- In3AlGa2P3As3 (space group #157): DFT-HSE06 calculated bandgap 0.80 eV